{"formula": "Zn2Cd2S3Se", "sg": "Amm2, orthorhombic", "xc": "DFT-PBEsol", "mean electron mass [m_e]": 0.12}
{"formula": "ZnCd2O3", "sg": "Cc, monoclinic", "xc": "r2SCAN+D4", "remark": "doubtful: the gap is so narrow that the bands may be inverted", "mean electron mass [m_e]": 0.06}